r²SCAN+SOC predicts that triclinic Nb₂Ta₄HfC₇ in P1̄, #2 has a DOS near EF (about ±0.4 eV) of 0.287 states/eV per atom.
HSEsol predicts that gold at the copper position in monoclinic Cu₂LaMgSi₂ in C2/m, #12 (substitution level 1/8) has a DOS near EF (about ±0.4 eV) of 0.294 states/eV per atom.
DFT (PBEsol) predicts that phosphorus at the carbon position (site 4 of 4) in rhombohedral V₃Ta₄C₇ in R3̄m, #166 (14.3% P doping) has a DOS near EF (about ±0.4 eV) of 0.496 states/eV per atom.
optB88-vdW predicts that indium at the zinc position (9-fold site) in hexagonal Sn₂Zn₃Pt₂ in P6₃/mmc, #194 (substitution level 1/18) has a DOS near EF (about ±0.4 eV) of 0.273 states/eV per atom.
optB88-vdW predicts that cubic NiNb₃ in Pm3̄n, #223 has a DOS near EF (about ±0.4 eV) of 1.153 states/eV per atom.
BLYP gives Sc2Ir3Rh3B4 in P2/m a DOS near EF (about ±0.4 eV) of 0.441 states/eV per atom.
DFT (r2SCAN) gives tetragonal RuTiSr₃O₇ in I4mm, #107 a DOS near EF (about ±0.4 eV) of 0.140 states/eV per atom and a maximum atom-resolved spin moment of 1.236 Bohr magnetons.
r²SCAN+SOC predicts that trigonal MoWC in P3̄m1, #164 has a DOS near EF (about ±0.4 eV) of 0.476 states/eV per atom.
DFT (r2SCAN) gives bismuth at the tin position in tetragonal SnIr₂Ba₂Si in P4mm, #99 (substitution level 1/4) a DOS near EF (about ±0.4 eV) of 0.565 states/eV per atom.
N12 gives orthorhombic SnGa₄In₃Ba₂ in C222, #21 a DOS near EF (about ±0.4 eV) of 0.343 states/eV per atom.
DFT (PBEsol) predicts that a neutral vacant molybdenum site (site 2 of 3) in a sheet of Mo₃NbS₈ (simulation box of 36 atoms) has a DOS near EF (about ±0.4 eV) of 0.459 states/eV per atom.
hybrid DFT (HSE06) gives orthorhombic Sn₂Ni₃Pd₃ in Pmmm, #47 a DOS near EF (about ±0.4 eV) of 0.435 states/eV per atom.
hybrid DFT (HSE06) predicts that tetragonal ZnNb₄Si in P4/mcc, #124 has a DOS near EF (about ±0.4 eV) of 0.538 states/eV per atom.
r²SCAN+SOC gives calcium at the magnesium position in tetragonal YLaMg in I4mm, #107 (substitution level 1/9) a DOS near EF (about ±0.4 eV) of 1.145 states/eV per atom.
LAK gives Sb substituting for In in InTe in Fm-3m (12.5% Sb) (remark: doubtful: the k-mesh, or the interpolation on it, may be too coarse) a DOS near EF (about ±0.4 eV) of 0.449 states/eV per atom.
DFT (r2SCAN) predicts that tetragonal CuZnAg₈La₁₀ in I4/mmm, #139 has a DOS near EF (about ±0.4 eV) of 0.970 states/eV per atom and an excess enthalpy over a mechanical mixture of P4/mmm La₅Ag₄Cu and P4/mmm La₅Ag₄Zn of 2.904 meV atom⁻¹.